CH3CH(CH3)NC(CH3)NC(CH2)CH2* → CH3C(CH3)NC(CH3)NC(CH2)CH2* + H* on Cu(111)
functional: rev-vdW-DF2
remark: not checked against measurements
reaction energy for separately adsorbed reactants and products: 0.71 eV

RuAl (space group No. 221), unsupported (110) film with a thickness of 2.95 nm, made, slab of 14 atomic layers, ordered H adlayer (7.9 atoms/nm²) on the top surface, 300 K, transport along [001], projected onto atomic spheres
functional: DFT (r2SCAN)
remark: a slightly lower magnetic state may exist
layer-resolved ballistic conductance fraction (layer 12 from the top, mixed Al–Ru plane): 6.7 %
layer-resolved ballistic conductance fraction (layer 13 from the top, mixed Al–Ru plane): 7.1 %
layer-resolved ballistic conductance fraction (layer 14 from the top, mixed Al–Ru plane): 8.6 %

SiO2(101) (α-cristobalite, single SiOH: 4.9 nm⁻²), C atom (in C8H19HfN2; bonded to H, N, C and Hf) of the adsorbed product of the step O-Hf(NEt2)3* → O-Hf(NEt2)(NEtCHMe)* + HNEt2 (earlier: Hf(NEt2)4 binds at O-H and loses NEt2 as HNEt2), surface coverage 0.61 nm⁻²
functional: HSE06 ΔSCF on r²SCAN+rVV10 geometries
remark: its lab check passed, but had no case like this; the product may have lower forms
C 1s XPS peak position on a binding-energy scale zeroed at the adsorbate-free surface's vacuum level and calibrated with one measured line: 288.84 eV

single Sn atom on free-standing ML 1T-TiS2 with a top-bottom S vacancy pair at the shortest possible separation, at the site with the largest binding energy
functional: r²SCAN+rVV10
remark: the spin state depends on the k-mesh
Hirshfeld spin population of Sn, N↑ − N↓: 0.04 μ_B
total spin magnetic moment: 3.99 μ_B

freestanding Hf0.5Zr0.5O2 membrane with (101) faces and 8 cation layers, derived from the polar oIII polymorph (Pca2_1), polar along c, Hf and Zr ordered in alternate layers, positive face with 2 adsorbed H2O minus 1 H⁺, negative face with 2 adsorbed H2O plus 1 H⁺, all per 37 Å²
functional: one-shot HSE06 on r²SCAN+rVV10 orbitals and geometries
remark: not checked against measurements; sensitive to the arrangement of H; the k-mesh can miss a band edge
electron affinity (EA) based on the bulk conduction band edge, on the face with positive polarisation charge: 1.81 eV
depth of the bulk conduction band minimum below the vacuum level of the negative polar face: 0.54 eV

substrate-free GeO2 film (tetragonal rutile, P42/mnm) with (001) orientation and 9 layers of cations, before adsorption
functional: r²SCAN on r²SCAN+rVV10 geometries
remark: not checked against measurements
specific surface energy (mean of both faces): 2.3 J/m²
relative energy E_rel (bulk P42/mnm rutile = 0): 624.7 meV per cation
absolute value of the vacuum-level discontinuity across the film: 0.00 eV

Al(CH3)3 adsorbed on Ru(0001) precovered with 13.8 Al per nm², 1.02 nm² cell
functional: r²SCAN+rVV10//rev-vdW-DF2
remark: the same calculation in rev-vdW-DF2 missed its lab check on clean surfaces; an adsorbed state may be short-lived
adsorbate binding energy (negative = attractive): -0.61 eV

Cu2O(100) (native Cu oxide model, 5.6 bridging OH/nm²) vs. a-SiO2 (4.1 OH/nm²), initial uptake of HfI4 with no inhibitor, P_prec = 10 Pa
functional: transition-state theory on optB88-vdW//r²SCAN+rVV10 (no better than guessing on published processes)
remark: r2SCAN+rVV10 missed its lab check on sticking probabilities; first steps on ideal surfaces, not a film's selectivity; one patch of a glass that a learned potential made; the reference surface relaxed to a lower form; the slab has a lower form; this approach missed its lab check on selectivity; uptake on oxidised Cu may be too high
orders of magnitude in uptake-rate ratio, oxidized Cu over SiO2, at 150 °C: 0.0
orders of magnitude in uptake-rate ratio, oxidized Cu over SiO2, at 250 °C: 0.0
orders of magnitude in uptake-rate ratio, oxidized Cu over SiO2, at 350 °C: 0.0

P-4m2 phase of Si3Ge in which gallium substitutes for 12.5% of the germanium atoms (1.5×10²¹ dopants per cm³), ordered alloy, periodically repeated neutral dopants, lattice constants fixed at the undoped r2SCAN values, no SOC
functional: DFT (r2SCAN)
remark: the same calculation in HSE06 missed its lab check
theoretical change in E_g on adding as many holes to the undoped host in jellium: 0.032 eV
optical mass of the pristine host at the same hole density with compensating jellium: 0.376 m₀
unscreened Drude plasma frequency of the pure host with equivalent jellium-compensated hole doping: 2.35 eV

polar orthorhombic (Pca21) HfO2 with Ta on 12.5% of the cation sites and compensating vacancies on 3.12% of the cation sites, stress-free, one quasi-random Hf27Ta4O64 cell, single domain, axis 1 the long one and 3 along the polarization as counted from fluorite
functional: hybrid DFT (HSE06)
remark: not checked against measurements
piezoelectric stress coefficient e33: -1.41 C m⁻²
piezoelectric stress coefficient e31: -2.47 C m⁻²
piezoelectric stress coefficient e32: -1.82 C m⁻²
piezoelectric stress coefficient e15: -0.33 C m⁻²
piezoelectric stress coefficient e24: 0.35 C m⁻²

amorphous InGaZnO4, In atom (bonded to 5 O; to 6 O without the defect; 2.64 Å from the defect) at an O vacancy holding two H (charge +2; as one H on metal and a hydroxyl; the missing O was bonded to 2 In and 1 Zn; nearest metals In at 2.0 Å, In at 2.3 Å, Zn at 2.7 Å, Ga at 3.4 Å and Ga at 3.6 Å)
functional: LAK on r²SCAN geometries
remark: such values missed their lab check, which had only other elements; a learned potential made the glass; the structure isn't a minimum in HSE06
¹¹⁵In NMR quadrupolar coupling parameter C_Q: 318 MHz

reaction Ir(chd)* + O* → Ir* + cyclo[CH(O)CHCH2CH2CHCH]* on Ir(211), chd: 1,3-cyclohexadiene
functional: harmonic transition-state theory on rev-vdW-DF2
remark: this method missed its lab check on barriers; the barrier may be far too high, as the path may not begin at the reactant's lowest pose
log10 k_fwd (s⁻¹ per site, unit coverages) at 200 °C: -25.2
log10 k_fwd (s⁻¹ per site, unit coverages) at 300 °C: -18.4
log10 k_fwd (s⁻¹ per site, unit coverages) at 400 °C: -13.6
log10 of the backward rate constant in site⁻¹ s⁻¹ at 300 °C and unit coverages: -4.6

amorphous Al2O3 surface with an OH density of 7.2 nm⁻², reaction [C4H9O3P]H* + MoF6 → [C4H9O3P]MoF5* + HF at a full inhibitor layer of butylphosphonic acid (bound by BuPO3H2 + OH* → PC4H10O3* + H2O; 5.4 per nm²), lateral cell area: 1.11 nm²
functional: r²SCAN+rVV10
remark: not checked against measurements; one patch of a glass that a learned potential made; the reference layer relaxed to a lower form; the slab has a lower form
transition-state energy referenced to the reactants at infinite separation: 0.99 eV
E_TS − E_IS, with the adsorbed state as initial state (IS): 1.38 eV
energy change of reaction from isolated reactants to adsorbed products: 0.29 eV
reaction energy from the separated reactants to the separated products: 0.46 eV

M-phase (P21/c) HfO2 (-111) film with 6 layers of metal ions and vacuum on both sides, bare, doped with 1 Al for Hf and 1 F for O per 44 Å² cell, dopants in the middle layers
functional: r²SCAN on r²SCAN+rVV10 geometries
remark: not checked against measurements
solution energy (taking up corundum and HF and giving off monoclinic HfO2 and H2O): 0.475 eV per Al
absolute difference in vacuum-level step between the doped and undoped films: 0.07 eV

t-phase ZrO2 (space group P42/nmc) with 6.25 cation% Gd and 6.25 cation% Ta, zero pressure, one Zr28Gd2Ta2O64 SQS
functional: DFT (r2SCAN)
remark: the same calculation in r2SCAN+rVV10 missed its lab check
energy above the polar orthorhombic phase (Pca2_1): 16.4 meV per formula unit

Fd-3m Si_(1−x)Al_x with x = 1.56% (7.7×10²⁰ substitutional Al atoms per cm³), neutral dopants on a regular lattice, r2SCAN cell of the dopant-free crystal
functional: DFT (r2SCAN)
mean linear strain ε_lin if the fixed-cell constraint were released: 0.140 %
(Δa/a)/N_dopant: 1.80 Å³

the aqueous oxidation of the Si-C bond of SiF3-CH3 (a cluster model of a low-k organosilicate) by HO2⁻, 3 further explicit waters, etchant at 1 mol/L, multistep oxidation
functional: LC-ωPBE-D3(BJ)/SMD//B3LYP-D4
remark: this method missed its lab check; B3LYP-D4 and ωB97M-V disagree, so the saddle may be misplaced
largest free energy barrier at 25 °C measured from the reactants or any preceding on- or off-pathway minimum: 161.4 kJ mol⁻¹
per-bond log10 TST rate (rate in s⁻¹) for 1 M etchant at T = 25 °C: -15.5

unimolecular decomposition of GeFCl2(g) to GeCl2(g) and F(g)
functional: CCSD(T)//ωB97X-D3(BJ)
remark: not checked against measurements
0 K bond dissociation energy: 3.17 eV

2H-AlN, N interstitial, charge -2, spin 1/2, about Cs symmetry, nucleus: Al with 4 N at 1.77 to 1.90 Å, 3.1 Å from the atom with the most spin
functional: PBEsol on HSE06 geometries
remark: this charge is never the stable one
∫(ρ↑ − ρ↓) dV over the atom's Voronoi cell: 0.010 electrons

wurtzite AlN with Zn on 37.5% of the cation sites and Mo on 12.5% of the cation sites, stress-free, one quasi-random Al24Zn18Mo6N48 cell
functional: DFT (r2SCAN)
remark: not checked against measurements; only r2SCAN+rVV10 found the lowest electronic state; an electronic state is unsure
a: 3.208 Å
unit-cell parameter c: 5.116 Å

CH3CHCH_ads on molybdenum (110)
functional: r²SCAN+rVV10//rev-vdW-DF2
remark: the same calculation in rev-vdW-DF2 missed its lab check; some starts fell apart, so it may be short-lived
formation energy relative to CH4(g) and H2(g): 1.44 eV

the reaction Al(N(CH3)2)* → Al* + N(CH3)2* on Al/Ni-terminated NiAl(110)
functional: RPBE//rev-vdW-DF2
remark: this method puts whole depositions too far uphill
reaction energy for separately adsorbed reactants and products: 1.53 eV

monoclinic β-Ga2O3 (C2/m) with 5.56% of the O atoms replaced by S (3.2×10²¹ cm⁻³), periodic array of neutral dopants, site beside 3 Ga (1 of them tetrahedral), at the undoped r2SCAN lattice, no spin-orbit coupling
functional: LAK on r²SCAN geometries
remark: not checked against measurements; the valence band edge is ill-defined
theoretical mean energy of the second-lowest impurity band in the gap (above the valence band edge): 0.55 eV
theoretical bottom of the second-lowest impurity band in the gap (above the valence band edge): 0.42 eV
theoretical top of the second-lowest impurity band in the gap (above the valence band edge): 0.68 eV
filling of the second-lowest impurity band in the gap: 100 %
share on S of the second-lowest impurity band in the gap: 35 %
share on S's neighbors of the second-lowest impurity band in the gap: 7 %

electron-attachment-induced cleavage of vapor-phase WO2S into neutral WO2 and the atomic sulfur anion
functional: B2GP-PLYP-D3(BJ)//ωB97X-D3(BJ)
remark: not checked against measurements
thermochemical onset at 0 K: 2.65 eV